Simulation summary

formula & system & theory & remark & result \\
\hline
interstitial C at the Σ9 (221)[1-10] symmetric tilt grain boundary in fluorite CoSi2 & solute concentration per unit boundary area: 2.36 nm⁻² & PBEsol + Landauer transport & the same calculation in r2SCAN missed its lab check on pure metals' clean boundaries; may not be converged & ΔRA relative to the clean boundary -0.32 fΩ m²; specific resistance (resistance × area) 1.58 fΩ m²; average electron reflection coefficient 56.4 %; Landauer conductance per unit area 0.3575 ×10¹⁵ S/m² \\
Cl at the Σ5 (310)[001] symmetric tilt boundary in body-centred cubic Mo & substitutional at Mo site, 1.27 solute atoms/nm² & LAK + Landauer transport & the same calculation in r2SCAN missed its lab check on pure metals' clean boundaries; may not be converged & ΔRA relative to the clean boundary 0.205 fΩ m²; specific resistance (resistance × area) 0.908 fΩ m²; average electron reflection coefficient 51.8 %; Landauer conductance per unit area 0.5700 ×10¹⁵ S/m² \\
C at the (11-24)[1-100] symmetric tilt grain boundary in hcp Ru & interstitial, 3.1 solute atoms per nm² & r2SCAN + Landauer transport & this method missed its lab check on pure metals' clean boundaries; may not be converged & ΔRA relative to the clean boundary -0.136 fΩ m²; specific resistance (resistance × area) 0.607 fΩ m²; average electron reflection coefficient 51.7 %; Landauer conductance per unit area 0.8514 ×10¹⁵ S/m² \\
H at the Σ17 (410)[001] symmetric tilt grain boundary in fcc Cu & interstitial, 3.79 solute atoms per nm² & LAK + Landauer transport & the same calculation in r2SCAN missed its lab check on pure metals' clean boundaries; may not be converged & ΔRA relative to the clean boundary 0.082 fΩ m²; specific resistance (resistance × area) 0.215 fΩ m²; average electron reflection coefficient 19.6 %; Landauer conductance per unit area 0.9107 ×10¹⁵ S/m² \\
P-decorated Σ5 (210)[001] symmetric tilt GB in face-centred cubic Ir & substitutional at Ir site, 6.05 solute atoms/nm² & PBEsol+SOC + Landauer transport & the same calculation in r2SCAN missed its lab check on pure metals' clean boundaries; the solute changed the boundary's structure; may not be converged & ΔRA relative to the clean boundary 0.346 fΩ m²; specific resistance (resistance × area) 0.842 fΩ m²; average electron reflection coefficient 62.2 %; Landauer conductance per unit area 0.7390 ×10¹⁵ S/m² \\
RuAl (CsCl prototype) with Ru replaced by Zn at the Σ5 [001](310) STGB & solute concentration per unit boundary area: 1.18 nm⁻² & PBEsol + Landauer transport & the same calculation in r2SCAN missed its lab check on pure metals' clean boundaries; may not be converged & ΔRA relative to the clean boundary -0.2 fΩ m²; specific resistance (resistance × area) 2.05 fΩ m²; average electron reflection coefficient 72.9 %; Landauer conductance per unit area 0.3560 ×10¹⁵ S/m² \\
interstitial C at the asymmetric 104° grain boundary (2 -3 5)/(-1 0 -1) in MnP-type NiSi & site ranked 1 of 147 from the most stable by a learned potential, 0.79 solute atoms per nm² & LAK + Landauer transport & the same calculation in r2SCAN missed its lab check on pure metals' clean boundaries; may depend on the cell's size; may not be converged & ΔRA relative to the clean boundary 0 fΩ m²; specific resistance (resistance × area) 2.01 fΩ m²; mean electron reflectivity seen from the (2 -3 5) grain 52.8 %; mean electron reflectivity seen from the (-1 0 -1) grain 56.1 %; Landauer conductance per unit area 0.2712 ×10¹⁵ S/m² \\
Ni substituting for Al at the Σ3 (111)[1-10] symmetric tilt grain boundary in CsCl-type NiAl & 1.76 solute atoms per nm² & r2SCAN + Landauer transport & this method missed its lab check on pure metals' clean boundaries; may not be converged & ΔRA relative to the clean boundary 0.234 fΩ m²; specific resistance (resistance × area) 0.933 fΩ m²; average electron reflection coefficient 50.2 %; Landauer conductance per unit area 0.5379 ×10¹⁵ S/m² \\
B-doped Σ3 (112)[1-10] symmetric tilt grain boundary of fcc Rh & interstitial solute, areal density 1.41 nm⁻² & PBEsol + Landauer transport & the same calculation in r2SCAN missed its lab check on pure metals' clean boundaries; may not be converged & ΔRA relative to the clean boundary -0.009 fΩ m²; specific resistance (resistance × area) 0.376 fΩ m²; average electron reflection coefficient 46.3 %; Landauer conductance per unit area 1.232 ×10¹⁵ S/m² \\
Al substituting for Sc at the Σ3 (112)[1-10] symmetric tilt grain boundary in L12 Al3Sc & 1.22 solute atoms per nm² & LAK + Landauer transport & the same calculation in r2SCAN missed its lab check on pure metals' clean boundaries; may not be converged & ΔRA relative to the clean boundary 0.030 fΩ m²; specific resistance (resistance × area) 1.80 fΩ m²; average electron reflection coefficient 50.3 %; Landauer conductance per unit area 0.2792 ×10¹⁵ S/m² \\